First-principles data

When the short-circuited Mo(110)/Pca2_1-Hf0.5Zr0.5O2(001)/Mo(110) heterostructure (8 cation monolayers, ordered alloy, bcc Mo epitaxially strained to the film, abrupt interfaces, single domain, cubic fluorite reference for P, modified top interface (outermost cations all La, 1/2 O vacancies per outermost cation), P directed from the top electrode into the film) is calculated with PBEsol on r²SCAN+rVV10 geometries (remark: not checked against measurements), the ΔΦ_Bn (top interface, vs. stoichiometric interface) is 0.60 eV. We ran PBEsol on r²SCAN+rVV10 geometries on the short-circuited Ru(0001)/Pca2_1-Hf0.5Zr0.5O2(111)/Ru(0001) heterostructure (6 cation planes thick, ordered alloy, hcp Ru strained to fit the film, abrupt single-domain model, polarization counted from cubic fluorite, with Ta in place of all the outermost cations and 1/2 O added for each outermost cation at its top interface, polarized away from the top interface) (remark: not checked against measurements) and found that its ΔΦ_Bn (top interface, vs. stoichiometric interface) is -0.54 eV.